Calculations on Co₃PdNi (space group Cmcm) with DFT-PBEsol yield a mean density of states in a window of roughly ±0.2 eV centred on E_F of 0.868 states/eV per atom, a degree of spin polarisation around E_F of -65.58 % and a highest spin magnetic moment among all atomic sites of 1.801 Bohr magnetons.
Calculations on a substitutional niobium impurity at the scandium site (Nb_{Sc}) in Sc₂MoSi₂ (space group P4/mbm) (sublattice concentration 1/12) with SevenNet-0 (machine-learned potential) yield an energy of substitution of -0.03 eV.